First-principles data

[r²SCAN+rVV10] MgHg4S5 (magnesium mercury sulfide) (I-4m2): in-plane (ab) electron effective mass = 0.073 m_e, electron m* (∥ c) = 0.10 m_e
[r²SCAN+U] MgMoF5 (magnesium molybdenum fluoride) (P21/c): electron m* (∥ c) = 0.73 m_e, me*[010] = 21 m_e, effective mass of electrons normal to the (100) plane = 24 m_e
[r²SCAN+rVV10] C22H30N12NiO8 (P-1): electron m* at 23° relative to [11−1] = 3.9 m_e, electron m* at 10° relative to [011] = 7.5 m_e, electron m* at 22° relative to [1−10] = 12 m_e
[r²SCAN] Sb2P3O12 (R-3): in-plane (ab) electron effective mass = 1.8 m_e, electron m* (∥ c) = 2.3 m_e
[r²SCAN] SbO5P (P212121): electron m* (∥ a) = 0.45 m_e, electron m* (∥ c) = 0.50 m_e, me*[010] = 0.59 m_e
[r²SCAN+rVV10] C10H16N2O8Pd (P1): effective mass of electrons (7° from the normal to the a–c plane) = 11 m_e
[r²SCAN+rVV10] Cd5TeS4 (P3m1): in-plane (ab) electron effective mass = 0.15 m_e, electron m* (∥ c) = 0.18 m_e
[r²SCAN] Na4GaCl5 (C2/m): me*[010] = 0.98 m_e, electron m* at 6° relative to the c axis = 3.3 m_e, electron effective mass at 6° from the normal to the bc plane = 7.7 m_e
[r²SCAN] HoSbO4 (P21/c): me*[010] = 0.45 m_e, electron effective mass me* at 5° from the (001) normal = 0.52 m_e, electron effective mass along a direction 5° from [100] = 0.59 m_e
[r²SCAN] LiAuC2 (lithium gold carbide) (P-6m2): in-plane (ab) electron effective mass = 0.31 m_e, electron m* (∥ c) = 0.17 m_e
[r²SCAN] Sr2MgPuO6 (strontium magnesium plutonium oxide) (P21/c): me*[010] = 8.1 m_e, electron effective mass at 8° from the normal to the bc plane = 28 m_e
[r²SCAN+rVV10] C8H10O4 (P-1): electron effective mass at 9° from the normal to the bc plane = 0.88 m_e, electron m* at 16° relative to the c axis = 3.0 m_e, effective mass of electrons (16° from the normal to the a–c plane) = 21 m_e
[r²SCAN] Hg-1223 (HgCu3Ca2Ba2O8): in-plane (ab) electron effective mass = 0.61 m_e, electron m* (∥ c) = 7.2 m_e
[r²SCAN] RbNi2Se3 (rubidium nickel selenide) (R-3m): in-plane (ab) electron effective mass = 0.31 m_e, electron m* (∥ c) = 0.94 m_e
[r²SCAN] AlBaSiH (P3m1): in-plane (ab) electron effective mass = 0.31 m_e, electron m* (∥ c) = 1.3 m_e
[r²SCAN] orthorhombic WSnO4: electron m* (∥ a) = 0.93 m_e, electron m* (∥ c) = 2.9 m_e, me*[010] = 18 m_e
[r²SCAN+rVV10] Tl2Se3 (thallium selenide) (C2/c): electron m* at 20° relative to [101] = 0.14 m_e, electron m* at 11° relative to [10−1] = 0.24 m_e, me*[010] = 0.46 m_e
[r²SCAN+rVV10] Cs3TcN3 (cesium technetium nitride) (C2/m): electron m* at 11° relative to [101] = 0.59 m_e, me*[010] = 0.92 m_e, electron m* at 3° relative to [10−1] = 1.3 m_e
[r²SCAN] Na4RuN3 (sodium ruthenium nitride) (Cc): electron m* (∥ a) = 5.3 m_e, me*[010] = 14 m_e
[r²SCAN] Li2NaAsS4 (Pmn21): me*[010] = 1.3 m_e, electron m* (∥ c) = 1.4 m_e, electron m* (∥ a) = 1.8 m_e
[r²SCAN] KAg2PtF8 (potassium silver platinum fluoride) (P-1): electron m* at 11° relative to [101] = 47 m_e
[r²SCAN] KCaBeF5 (potassium calcium beryllium fluoride) (C2/c): electron effective mass me* at 3° from the (001) normal = 0.61 m_e, electron effective mass along a direction 3° from [100] = 0.62 m_e, me*[010] = 0.67 m_e
[r²SCAN+rVV10] NpH4I5 (P1): electron effective mass at 9° from the normal to the bc plane = 2.0 m_e, electron m* at 13° relative to [011] = 5.8 m_e, electron effective mass me* (13° off the b-axis) = 22 m_e
[r²SCAN+U] FeRuO4 (iron ruthenium oxide) (P21/c): electron effective mass me* at 29° from the (001) normal = 0.78 m_e, me*[010] = 6.8 m_e, electron effective mass along a direction 29° from [100] = 8.7 m_e
[r²SCAN] K3ErY2O6 (potassium erbium yttrium oxide) (C2/m): electron effective mass me* at 7° from the (001) normal = 0.68 m_e, electron effective mass perpendicular to that direction = 0.69 m_e
[r²SCAN+U] Ba2Fe6O11 (Pnnm): electron m* (∥ a) = 22 m_e
[r²SCAN+rVV10] Bi2SeS2 (Immm): me*[010] = 0.15 m_e, electron m* (∥ a) = 0.16 m_e, electron m* (∥ c) = 0.34 m_e
[r²SCAN+rVV10] CsSb2 (cesium antimonide) (C2/m): me*[010] = 0.18 m_e, me* (⊥ ab) = 0.69 m_e, electron m* (∥ a) = 1.3 m_e
[r²SCAN] Pm6TcO12 (R-3): in-plane (ab) electron effective mass = 8.2 m_e, electron m* (∥ c) = 5.2 m_e
[r²SCAN] NiY6Si2S14 (P3): in-plane (ab) electron effective mass = 8.5 m_e, electron m* (∥ c) = 4.8 m_e
[r²SCAN+rVV10] Zn3(PO4)2·8H2O (C2/m): electron m* at 28° relative to [101] = 0.44 m_e, electron effective mass perpendicular to that direction = 0.45 m_e
[r²SCAN+U+rVV10] GeV2I6 (C2/m): me*[010] = 0.38 m_e, electron effective mass at 4° from the normal to the bc plane = 1.2 m_e, electron m* at 4° relative to the c axis = 2.6 m_e